Calculated properties

Calculations on an unsupported 6-cation-layer HfO2 (001) slab cleaved from the monoclinic P21/c phase (with 1 H2O taken up on each face per 26 Å² cell) with LDA on r2SCAN+rVV10 geometries (remark: the same calculation in r2SCAN+rVV10 missed its lab check) yield a surface energy (mean of both faces, relative to the crystal and free H2O at 0 K) of 0.39 J/m2 and an energy change from the bare film (per H2O taken up, negative if favorable) of -2.629 eV.
With LDA on r2SCAN+rVV10 geometries, we obtain for a free-standing (111) film of 5 cation layers cut from non-polar orthorhombic (Pbcn) ZrO2 (indexed on a 5.0 × 5.6 × 5.2 Å cell, with 1 HF taken up on each face per 48 Å² cell) (remark: not checked against measurements; the Pbcn crystal isn't quite a minimum; it may have no barrier to the lower form; only metastable) a surface energy (mean of both faces, relative to the crystal and free HF at 0 K) of 0.59 J/m2, an energy relative to the bulk monoclinic (P21/c) phase and free HF at 0 K of 376.4 meV per cation and an energy change from the bare film (per HF taken up, negative if favorable) of -2.592 eV.
With HSE06 on r2SCAN+rVV10 geometries, we obtain for a free-standing (111) film of 4 cation layers cut from monoclinic (P21/c) Hf0.5Zr0.5O2 (Hf and Zr in alternate planes, bare) (remark: not checked against measurements) a surface energy (mean of both faces) of 1.30 J/m2, an energy relative to the bulk monoclinic (P21/c) phase of 495.3 meV per cation and a magnitude of the difference between its faces' vacuum levels of 0.02 eV.